Computed values

We ran hybrid DFT (HSE06) on the point defect Sn(S)⁰ in cubic Sn₂Pd₃S₂ [I2₁3, cubic] (28-atom cell, from the pure elements) (remark: doubtful: it includes the strain energy of another functional's geometry) and found that its E_form is 0.71 eV.

When a neutral Zr-on-Ir antisite (4-fold site) in Zr2Ir3PtSi4 [P-4m2] (40-atom cell) is calculated with AM05, the electronic density of states near the Fermi level (within about 0.4 eV) is 0.376 states/eV per atom.

When the (0001) surface of Ga3Bi [P63/mmc] (11.5 Å film) is calculated with DFT (LDA), the E_vac − EF is 4.35 eV.

When a (101)-oriented surface of tetragonal ZnTi₅Sb₂ [I4/mcm, tetragonal] (4.6 Å film) is calculated with r²SCAN+SOC, the electronic density of states near the Fermi level (within about 0.2 eV) is 1.185 states/eV per atom.

When the point defect Re(Pb) in beta-plumbic oxide (1 in 8) is calculated with rSCAN (remark: doubtful: it includes the strain energy of another functional's geometry), the substitution energy is -2.75 eV.

We ran MACE-MPA-0 (machine-learned potential) on a (0001)-oriented surface of hexagonal Sn₂V [P6₂22, hexagonal] (7.3 Å film) and found that its surface formation energy is 0.59 J/m2.

When tetragonal CaSrS₂ [I4₁/amd, tetragonal] is calculated with hybrid DFT (HSE06), the computed energy gap is 3.45 eV.

When the point defect Nb(Sn) in D019 SnTi₃ [P6₃/mmc, hexagonal] (1 in 6) is calculated with r²SCAN+SOC, the substitution energy is 1.87 eV.

We ran HSE06+D3(BJ) on triclinic Pt₂Te₂Se₅S₃ [P1, triclinic] and found that its V/N is 22.0 Å^3/atom.

We ran DFT (PBEsol) on a (101)-oriented surface of tetragonal Ti₂YS₄I [P4/mmm, tetragonal] (8.3 Å film) (remark: doubtful: the cells may differ in a second way, such as a distortion that only some of them made, so their differences needn't come from the stated change) and found that its electronic density of states near the Fermi level (within about 0.2 eV) is 0.607 states/eV per atom.

We ran hybrid DFT (HSE06) on a (110)-oriented surface of cubic MoV₃ [Fm3̄m, cubic] (8.5 Å film) and found that its electronic density of states near the Fermi level (within about 0.2 eV) is 0.795 states/eV per atom.

We ran HISS+SOC on a (001)-oriented surface of monoclinic lead(II) selenate (3.5 Å film) and found that its ionization energy is 8.76 eV.

We ran DFT (PBEsol) on a (101̄1)-oriented surface of rhombohedral Pd₂Cr₂C [R3̄m, rhombohedral] (4.8 Å film) and found that its E_vac − EF is 4.56 eV.

We ran hybrid DFT (HSE06) on a (010)-oriented surface of monoclinic GaCaLiN₂ [P2₁/c, monoclinic] (13.8 Å film) and found that its electron affinity is 1.66 eV.

When the point defect Ge(Ti) in C15 Co₂Ti [Fd3̄m, cubic] (12.5% Ge) is calculated with r²SCAN+rVV10, the electronic density of states near the Fermi level (within about 0.4 eV) is 0.997 states/eV per atom, the spin polarization near the Fermi level is -34.97 %, the net spin magnetization integrated over the cell is 17.02 μB and the largest local spin magnetic moment μ_spin is 1.532 μB.

When orthorhombic In₂Zr₃HfMg₂ [Fmmm, orthorhombic] is calculated with MS0 (remark: doubtful: it includes the strain energy of another functional's geometry), the formation energy from the elements is -0.23 eV atom⁻¹.

We ran HISS on the point defect Nᵢ⁰ in rhombohedral AlIn₃Pd₄ [R3, rhombohedral] (32-atom cell) (remark: doubtful) and found that its electronic density of states near the Fermi level (within about 0.4 eV) is 0.196 states/eV per atom.

When the point defect As(S) in orthorhombic TaRb₃S₂Se₂ [Fmm2, orthorhombic] (25% As) is calculated with DSH (remark: doubtful), the computed widest band gap in the vicinity of the Fermi level is 2.001 eV.

When the (111) surface of Mg2Si [Fm-3m] (7.3 Å film) is calculated with DFT (PBEsol), the electron affinity is 2.79 eV.

When a (100)-oriented surface of tetragonal SnZnAu₂Sr [I4̄m2, tetragonal] (4.4 Å film) is calculated with hybrid DFT (HSE06), the electronic density of states near the Fermi level (within about 0.2 eV) is 0.602 states/eV per atom.

We ran optPBE-vdW on a neutral Zn vacancy (site 2 of 2) in BaSrZn2 [R3m] (28-atom cell, from the pure elements) (remark: doubtful: it includes the strain energy of another functional's geometry) and found that its E_form is 0.85 eV.

We ran r²SCAN+rVV10 on tetragonal Co₂LaBP [I4mm, tetragonal] and found that its electronic density of states near the Fermi level (within about 0.4 eV) is 0.560 states/eV per atom.

When triclinic Zn₆SiGe₂O₁₂ [P1, triclinic] is calculated with DFT (PBEsol), the low-frequency dielectric constant is 8.2.

When the point defect V(Ni)⁰ in trigonal Ni₂H [P3̄m1, trigonal] (27-atom cell) is calculated with AM05 (remark: doubtful), the net spin magnetization integrated over the cell is 1.804 μB.